We ran r2SCAN+rVV10 on NaRbTe [P4/nmm] and found that its electron density of states mass is 0.24 m_e, its effective density of conduction states at 300 K is 3e+18 per cm³, its distance to the next conduction band is 0.90 eV, its hole mass is 1.6 m_e, its hole density of states mass is 3.9 m_e and its effective density of valence states at 300 K is 2e+20 per cm³.
When Mn2YBa2F11 [P32] is calculated with r2SCAN+U, the electron density of states mass is 0.43 m_e, the effective density of conduction states at 300 K is 7e+18 per cm³, the distance to the next conduction band of its spin is 0.53 eV, the distance to the conduction bottom of the other spin is 0.04 eV, the hole density of states mass is 12 m_e and the effective density of valence states at 300 K is 1.1e+21 per cm³.
We ran r2SCAN+rVV10 on SnBaSiSe4 [P21/m] and found that its electron density of states mass is 0.61 m_e, its effective density of conduction states at 300 K is 1.2e+19 per cm³, its distance to the next conduction band is 0.29 eV, its hole mass is 1.5 m_e, its hole density of states mass is 4.0 m_e and its effective density of valence states at 300 K is 2e+20 per cm³.
When Fe8MnZn3O16 [P-4m2] is calculated with r2SCAN+U, the electron density of states mass is 2.5 m_e, the effective density of conduction states at 300 K is 9.9e+19 per cm³, the distance to the next conduction band of its spin is 0.04 eV, the hole mass is 3.1 m_e, the hole density of states mass is 9.0 m_e and the effective density of valence states at 300 K is 6.8e+20 per cm³.
We ran r2SCAN+rVV10 on ordered Rb0.5Li0.5YSe2 [Cmcm] and found that its electron density of states mass is 0.71 m_e, its effective density of conduction states at 300 K is 1.5e+19 per cm³, its distance to the next conduction band is 0.00 eV, its hole mass is 1.1 m_e, its hole density of states mass is 1.8 m_e and its effective density of valence states at 300 K is 5.9e+19 per cm³.
We ran r2SCAN+U on Fe2ScO5B [Pbam] and found that its electron density of states mass is 1.6 m_e, its effective density of conduction states at 300 K is 5.1e+19 per cm³, its distance to the next conduction band of its spin is 0.03 eV, its distance to the conduction bottom of the other spin is 0.21 eV, its hole mass is 5.8 m_e and its hole density of states mass is 7.9 m_e.
When Pb6SeS5 [C2/m] is calculated with r2SCAN+rVV10, the electron density of states mass is 0.42 m_e, the effective density of conduction states at 300 K is 6.9e+18 per cm³, the distance to the next conduction band is 1.01 eV, the hole mass is 0.16 m_e, the hole density of states mass is 0.36 m_e and the effective density of valence states at 300 K is 5.5e+18 per cm³.
When C10H16F6N10O2Si [P-1] is calculated with r2SCAN+rVV10, the electron density of states mass is 8.7 m_e, the effective density of conduction states at 300 K is 6.4e+20 per cm³, the distance to the next conduction band is 0.05 eV, the hole mass is 6.7 m_e, the hole density of states mass is 7.5 m_e and the effective density of valence states at 300 K is 5.1e+20 per cm³.
When Mo2ULi2O10 [P-1] is calculated with r2SCAN meta-GGA, the electron density of states mass is 37 m_e, the effective density of conduction states at 300 K is 5.7e+21 per cm³, the distance to the next conduction band is 0.14 eV, the hole mass is 15 m_e, the hole density of states mass is 15 m_e and the effective density of valence states at 300 K is 1.4e+21 per cm³.
We ran r2SCAN+rVV10 on CuK2Br4 [P4/mmm] and found that its electron density of states mass is 13 m_e, its effective density of conduction states at 300 K is 1.2e+21 per cm³, its distance to the next conduction band of its spin is 2.48 eV, its hole mass is 2.4 m_e, its hole density of states mass is 5.9 m_e and its effective density of valence states at 300 K is 3.6e+20 per cm³.
When Zn2LaCsCl8 [R-3] is calculated with r2SCAN+rVV10, the electron density of states mass is 39 m_e, the effective density of conduction states at 300 K is 6.1e+21 per cm³, the distance to the next conduction band is 0.01 eV, the hole mass is 9.5 m_e, the hole density of states mass is 13 m_e and the effective density of valence states at 300 K is 1.1e+21 per cm³.
We ran r2SCAN meta-GGA on PdCe2S4 [Fdd2] and found that its electron density of states mass is 22 m_e, its effective density of conduction states at 300 K is 2.5e+21 per cm³, its distance to the next conduction band of its spin is 0.00 eV, its hole mass is 3.5 m_e, its hole density of states mass is 5.2 m_e and its effective density of valence states at 300 K is 2.9e+20 per cm³.